Simulation summary

## dissociation of adsorbed CH₃CH(CH₃)CH₃ into CH₃CH(CH₂)CH₃* and H* on Al-terminated Al₃Ti(110)
RPBE//rev-vdW-DF2 results
remark: the reactant is unbound in this method, so this means little
intrinsic activation energy of the surface step, from the adsorbed reactant: 1.89 eV

## HfBr₄ adsorbed at the hydroxylated (001) surface of anatase TiO₂, with a terminal OH density of 4.7 nm⁻², coverage 0.78 per nm², intact
rev-vdW-DF2//r2SCAN+rVV10 results
remark: not checked against measurements; distant slab atoms move, so it may depend on the cell's size; the real surface's reconstruction is left out
E_ads (negative for stable adsorption): -1.08 eV

## clean NiAl(110) slab, C atom (bonded to 3 H and N; one of 6 alike) of intact adsorbed HfCp(NMe2)3, coverage 1.08 per nm²
r2SCAN on r2SCAN+rVV10 geometries results
remark: the hole is probably overscreened in this small cell
C Bader charge (core-hole state, incl. hole charge): -0.83 e
increase in the adsorbate's Bader electron population with the core hole (an overestimate of the charge transfer): 0.40

## SiOCH model surface of methylated a-SiO₂ (2.8 Si-CH₃/nm², 1.4 OH/nm²), hydridodimethylaluminium adsorbed, 1.45 nm² cell
HSE06-D3(BJ)//r2SCAN+rVV10 results
remark: not checked against measurements; one patch of a glass that a learned potential made; the slab may have a lower form
molecular adsorption energy (negative if bound): -1.16 eV

## H-terminated Si₀.₅Ge₀.₅(100)-(2×1) with one H per dimer atom, etch step (*Ge)(*GeH)(*Si)Si(OH) + H2O(g) → (*GeH)(*Si)Si(OH)2 + *GeH (H2O breaking the Si-Ge back bond), at the Si that starts bonded to O at 1.66, Si at 2.36, Ge at 2.40 and Ge at 2.47 Å, whose 2.40 Å bond breaks, 1.22 nm² cell
rev-vdW-DF2//r2SCAN+rVV10 results
remark: r2SCAN+rVV10 missed its lab check on barriers; one random arrangement of the alloy
Ea (from the adsorbed state): 1.43 eV
TS energy relative to isolated reactants: 0.95 eV
Ea (reverse): 1.03 eV

## gaseous TaCl4(OEt)⁺, doublet, cation of: tetrachloro(ethoxo)tantalum
ωB97X-D3(BJ) results
net Hirshfeld charge on the Ta atom: 0.73 e
lowest Hirshfeld (stockholder) charge at any one chlorine centre: -0.03 e
most positive Hirshfeld charge on a single Cl atom: 0.08 e
stockholder (Hirshfeld) charge on the EtO ligand: 0.16 e
Hirshfeld spin density on Ta: 0.01
lowest spin population on an individual chlorine atom from Hirshfeld analysis: 0.00

## bare β-Mo2N(001)
rev-vdW-DF2 results
workfunction: 4.14 eV

## amorphous InZnO_x (In/Zn = 1/1), O atom (bonded to 2 In and 2 Zn; 3.16 Å from the defect) at an O vacancy (charge +2; the missing O was bonded to 2 In and 1 Zn; nearest metals In at 2.1 Å, Zn at 2.2 Å, In at 2.3 Å, Zn at 2.9 Å and In at 2.9 Å)
HSE06 on r2SCAN geometries results
remark: such values missed their lab check; a learned potential made the glass
¹⁷O quadrupole coupling C_Q (eQV_zz/h): -3.17 MHz

## two-atom system of uncharged O and Ca in free space, lowest electronic state found, head-on collision, by centre-of-mass energy
scalar-relativistic PBE0 results
remark: not checked against measurements
classical turning point at 1000 eV: 0.3544 Å
classical turning point at 3000 eV: 0.2174 Å

## the gas-phase dissociative electron attachment e⁻ + SnMe3(acac) → SnMe2(acac)⁻ (rearranged) + CH3, acac: acetylacetonato
B2GP-PLYP-D3(BJ)//ωB97X-D3(BJ) results
remark: not checked against measurements
thermochemical threshold at 0 K: 0.54 eV

## bare W(110) surface, F atom (bonded to 2 W of the surface; one of 2 alike) of reacted XeF2 (split into Xe (on W) and 2 × F (on W)), coverage 0.88 per nm²
r2SCAN ΔSCF on r2SCAN+rVV10 geometries results
remark: not checked against measurements; other products may be lower
F 1s core-level shift (CLS) from F bound to Xe in gas-phase XeF₂ after conversion to the vacuum scale by adding the adsorbate-free surface's work function: -2.04 eV
initial-state contribution to the fluorine 1s chemical shift from fluorine bonded to xenon in XeF₂ vapour, corrected by adding the adsorbate-free substrate's work function: 0.85 eV
F 1s final-state shift (screening part only) vs. Xe-bonded F in XeF₂(g), after adding the adsorbate-free surface work function: -2.89 eV

## hexagonal Zr₅Al₄ in P6₃/mcm, no. 193, r2SCAN structure
LAK + Boltzmann transport with a constant mean free path results
remark: the same calculation in r2SCAN missed its lab check; so anisotropic that a polycrystal's value can lie far from the mean
single-band carrier concentration at 295 K from the absolute value of the mean RH: 1.81 ×10²² cm⁻³
μ_Hall/ℓ (T = 295 K, MFP ℓ in nm): 1.75 cm²/Vs

## clean (110) face of AlAs, reaction Zn (adatom) + Al (top layer) → Zn (top layer) + Al (adatom) (an adatom's exchange into the top layer), 1.36 nm² cell
RPBE//r2SCAN+rVV10 results
remark: not checked against measurements
reaction barrier: 1.51 eV
energy barrier of the reverse step: 0.63 eV

## adsorbate-free In₂O₃(111) in the bixbyite structure, surface In atom (bonded to 5 O, and to Cl of the adsorbate; 1.2 Å below the adsorbate-free surface's top heavy atom) beside the adsorbed product of the step MoO2Cl2 → MoO2Cl* + Cl*, coverage 0.56 per nm²
r2SCAN on r2SCAN+rVV10 geometries results
remark: the product may have lower forms
In Bader charge (ground state): 1.88 e
In Bader charge (core-hole state, incl. hole charge): 2.30 e

## ClF₃ adsorbed on Ru(0001)-(2×2)-O with 0.25 ML O in hcp hollows, coverage 0.99 per nm², reacted: split into Cl (on Ru) and 3 × F (on Ru), 3 Cl-F bonds opened
rev-vdW-DF2 results
remark: not checked against measurements; other products may be lower
E_ads for reactive adsorption from the gas phase (negative if exothermic): -8.84 eV

## CHCHCHCHCH* dissociation to CHCHCCHCH* + H* on Si-terminated PtSi(011) (cell axes ordered b < a < c)
RPBE//rev-vdW-DF2 results
intrinsic activation energy of the surface step, from the adsorbed reactant: 0.95 eV

## fluorine-passivated germanium (111) surface, reaction H2(g) + F* → H* + HF(g) (exchange with a surface group; the two bonds swap partners) at a surface Ge atom, 1.25 nm² cell
rev-vdW-DF2//r2SCAN+rVV10 results
remark: not checked against measurements; a state may be no true minimum
energy of the adsorbed products relative to the separated reactants, before desorption: -0.08 eV
E_des of the gaseous product: 0.21 eV

## amorphous In-Ga-Zn oxide (In:Ga:Zn = 4:2:3), 96 O atoms, defect-free, quenched sample 4
LAK on r2SCAN geometries results
remark: such values missed their lab check; a learned potential made the glass
average magnitude of the ¹⁷O quadrupole coupling constant C_Q over all O atoms: 3.11 MHz
mean absolute ¹⁷O quadrupolar coupling constant C_Q over the 35 sites coordinated by 3 metal atoms: 4.34 MHz
mean absolute ¹⁷O quadrupolar coupling constant C_Q over the 59 sites coordinated by 4 metal atoms: 2.34 MHz

## an O vacancy near the interface of amorphous Al2O3 on amorphous SiO2, 0.5 Å into the amorphous SiO2 from interface 1, at a site bonded to 1 Al + 1 Si
HSE06 results
remark: one site in one model; this method missed its lab check
effective correlation energy U for defect charge q = +1: -1.24 eV

## an isolated pair of neutral Hf and Au atoms, lowest electronic state found, spin-unrestricted
scalar-relativistic r2SCAN results
total spin squared ⟨S²⟩ at an interatomic distance of 1 Å: 3.76
total spin squared ⟨S²⟩ at an interatomic distance of 1.1 Å: 3.76
total spin squared ⟨S²⟩ at an interatomic distance of 1.2 Å: 3.76
total spin squared ⟨S²⟩ at an interatomic distance of 1.3 Å: 3.76
total spin squared ⟨S²⟩ at an interatomic distance of 1.4 Å: 3.76
total spin squared ⟨S²⟩ at an interatomic distance of 1.5 Å: 3.76

## the gas-phase reaction As(NEt2)3 → As(NEt2)2 + NEt2
ωB97M(2)//PBE0-D3(BJ) results
remark: not checked against measurements
bond dissociation energy at 298 K (as an enthalpy): 239.3 kJ mol⁻¹

## hexagonal GaN (gallium nitride) in P6₃mc, no. 186, substitutional Al on the Ga site at a pure-edge threading dislocation (b = a), Burgers vector 1/3⟨11-20⟩, line along [0001], glide plane (1-100), core structure: 5/7 ring, one defect per 10.4 Å of line
r2SCAN results
Al nearest-neighbour distance at the dislocation core (q = 0): 1.84 Å
Loewdin partial charge of the aluminum atom at the dislocation core, for overall defect charge 0: 1.12 e
lowest-energy site to core center distance (q = 0): 4.7 Å
percentage excess in Voronoi volume, in the pristine core, at its preferred site in charge state 0: -6.9 %

## WSi2 in I4/mmm, Ti migration by the vacancy mechanism, on W's site, paired with a vacancy of W
r2SCAN results
remark: not checked against measurements; an upper bound; activation energies built on it missed their lab check
in-plane migration barrier, (001) plane: 6.94 eV
highest saddle-point energy for solute jumps, relative to the most stable solute–vacancy pair: 5.29 eV

## exit-channel complex of the gas-phase MoO₂I₂ + Al(CH₃)₃ → MoO₂(CH₃)I + Al(CH₃)₂I ligand exchange, singlet
ωB97M-V//ωB97X-D3(BJ) results
remark: not checked against measurements
ΔH_298 with respect to the isolated reactants: -127.0 kJ mol⁻¹

## Ru at the Cu(111)/3C-SiC(111) coincidence interface with Si-terminated SiC, one solute atom per 0.72 nm², matched at 13:9 surface cells, rotated by 13.9°, SiC strained by -1.4% and -1.4%
PBEsol results
remark: the same calculation in r2SCAN missed its lab check; an idealized interface, with no sites tried inside the SiC; the conductor would break within itself first
Rice-Wang strengthening energy per solute atom (positive = strengthening, negative = embrittling), solute remaining on the Cu surface: 1.12 eV

## Cl_i in a-In-Ga-Zn-O (In:Ga:Zn = 1:4:1), at a site where it rests at charge -1 as a chloride ion, with Cl bonded to Ga at 2.37 Å, Ga at 2.40 Å, In at 2.93 Å, Fermi level at the conduction band minimum, against ½Cl2
DD-PBE0 results
remark: a learned potential made the glass; not checked against measurements; one site in one model; includes a lasting rearrangement of the glass
E_f (q = -1): -0.69 eV

## OH-covered wurtzite CoO(0001) (5.7 bridging OH/nm²) as a model for the native oxide on Co, reaction aniline → NHPh* + H* (by N-H scission), 1.40 nm² cell
HSE06-D3(BJ)//r2SCAN+rVV10 results
remark: not checked against measurements
energy of the adsorbed products relative to the separated reactants: -0.92 eV

## wurtzite GaN doped with Hf (18.8% of cation sites), charge-compensated by cation vacancies (6.25% of cation sites), stress-free, one quasi-random Ga36Hf9N48 cell, single domain
LDA results
remark: the same calculation in r2SCAN+rVV10 missed its lab check
d31: -4.1 pm/V
d15: -4.2 pm/V

## wurtzite ZnO doped with Ga (8.33% of cation sites), charge-compensated by cation vacancies (4.17% of cation sites), stress-free, one quasi-random Zn42Ga4O48 cell
PBEsol results
remark: not checked against measurements; the gap is narrow, which makes responses unsure
longitudinal wave velocity along the c axis at constant electric displacement: 6.07 km s⁻¹

## an SnS-type monolayer of GeSe, at +4% strain along the armchair axis with the other axis held, in a form with the cell's two metals shifted opposite ways, on the polar form's lattice
LDA results
remark: not checked against measurements
energy relative to the polar phase: 88.45 meV per 4-atom cell

## orthorhombic NaSi₆ in Cmcm, no. 63, r2SCAN structure, axes a < b < c
HSE06 results
Sharvin conductance per unit area through the (111) plane: 0.416 ×10¹⁵ S/m²

## amorphous phase of In-Ga-Zn-O with 1:1:4 cation stoichiometry, 11 O atoms (those within 4 Å of the defect) at interstitial H (charge -1; as H on metal; nearest metals Zn at 1.7 Å, Zn at 1.7 Å, In at 2.8 Å, Ga at 3.0 Å and Zn at 3.4 Å)
r2SCAN results
remark: not checked against measurements; a learned potential made the glass; usually not the lowest form at this charge; without the cell's charged background, about 0.2 eV higher per unit of positive charge
mean O 1s binding energy shift in the initial-state approximation, relative to the same atoms without the defect: -0.05 eV